Calculated properties

Pu2NiSb4 (space group P-4m2) | r2SCAN+rVV10 | worst-axis resistivity scaling figure of merit ρ_0 × λ 145 ×10⁻¹⁶ Ω m²
Y3AsP2 (space group I4/mmm) | DFT-r2SCAN | worst-axis resistivity scaling figure of merit ρ_0 × λ 112 ×10⁻¹⁶ Ω m²
Mg3In4Bi (space group C2/m) | DFT-r2SCAN | worst-axis resistivity scaling figure of merit ρ_0 × λ 15.8 ×10⁻¹⁶ Ω m²
BaAg6Al4 (space group P-6m2) | DFT-r2SCAN | worst-axis resistivity scaling figure of merit ρ_0 × λ 16.9 ×10⁻¹⁶ Ω m²
Ca2Ir3ZnSi4 (space group P-4m2) | DFT-r2SCAN | worst-axis resistivity scaling figure of merit ρ_0 × λ 27.5 ×10⁻¹⁶ Ω m²
Ba2Ag3Zn (space group Fmmm) | DFT-r2SCAN | worst-axis resistivity scaling figure of merit ρ_0 × λ 27.7 ×10⁻¹⁶ Ω m²
Ba2InSnS5 (space group Cmc21) | r2SCAN+rVV10 | worst-axis resistivity scaling figure of merit ρ_0 × λ 311 ×10⁻¹⁶ Ω m²
TiCuSiAs (space group P4/nmm) | DFT-r2SCAN | worst-axis resistivity scaling figure of merit ρ_0 × λ 44.0 ×10⁻¹⁶ Ω m²